Calculated properties

## monoclinic CdSbSe2Cl (space group No. 12)
r²SCAN results
transverse speed of sound in a polycrystal: 1.753 km/s
elastic Debye temperature: 193.1 K

## Nb2MoReSe8 (space group P3m1)
rVV10 results
volume: 22 Å³ per atom

## tetragonal Al2Co3Ta (space group No. 123)
HISS results
calculated band gap: 0.0 eV

## Nb3Hf3GeSi2 (space group P-62m), on the lattice of Zr3Hf3GeSi2
PBEsol+DMFT results
largest lasting moment of a d shell in the paramagnet: 0.094 μB
largest instantaneous moment of a d shell: 1.720 μB
mass enhancement of the quasiparticles: 1.072

## trigonal MnScCsCl6 (space group No. 149)
MS1 results
net magnetic moment: 0.6 μB per atom

## trigonal PtTaSe4 (space group No. 164), P-3m1 ordering, 50% unlike pairs
vdW-DF2 results
remark: doubtful: it includes the strain energy of another functional's geometry
formation energy: -0.3 eV per atom

## rhombohedral Sn6InCu (space group No. 148)
HSE06 results
density of states within about 0.2 eV of the Fermi level: 0.507 states/eV per atom

## trigonal Sn2TiZr2Se10 (space group No. 156)
optB86b-vdW results
remark: doubtful: it includes the strain energy of another functional's geometry
formation energy: -0.9 eV per atom

## CdPbMg2O4 (space group Pmm2)
rev-vdW-DF2 results
volume: 17 Å³ per atom

## tetragonal Al3Ta4 (space group No. 139)
PET-OMAD-S (machine-learned potential) results
lowest optical phonon at the zone centre (negative if imaginary): 66.18 cm⁻¹

## tetragonal PtRhLaSi2 (space group No. 129)
PBEsol+DMFT results
largest lasting moment of a d shell in the paramagnet: 0.054 μB
largest instantaneous moment of a d shell: 1.193 μB
mass enhancement of the quasiparticles: 1.038

## cubic PbAuPdZr (space group No. 216)
HSE06 results
calculated band gap: 0.0 eV